Simulation summary

| Crystal | Space group | System | Functional | Result |
|---|---|---|---|---|
| hexagonal GaO$_{3}$Sc | P6$_{3}$/mmc | under biaxial strain of +1% in the (0001) plane | DFT (PBEsol) | a-axis length 3.322 Å; c-axis lattice parameter 11.61 Å; ρ$_{calc}$ 4.868 g/cc; average nearest-neighbor distance 1.973 Å; shortest center-to-vertex distance in the Ga coordination polyhedron 1.918 Å; longest center-to-vertex distance in the Ga coordination polyhedron 1.941 Å |
| thortveitite-type zinc pyrovanadate | - | at 1.5 GPa | DFT (PBE) | a-axis length 6.743 Å; b-axis length 8.499 Å; c-axis lattice parameter 5.031 Å; ρ$_{calc}$ 4.139 g/cc; average nearest-neighbor distance 1.773 Å; shortest center-to-vertex distance in the V coordination polyhedron 1.703 Å |